DFT-PBEsol predicts that neutral Ga on the As site (site 1 of 6) in rhombohedral AlGa6As6Sb in No. 160 (42-atom cell) has a calculated gap between filled and empty levels of 0.000 eV.
DFT-HSE06 predicts that the (11-20) surface of BaMnPtO6 in P312 (5.1 Å film) (remark: doubtful: the cells may be in different spin or electronic states, so their differences needn't come from the stated change) has a net magnetic moment of 0.22 μB per atom.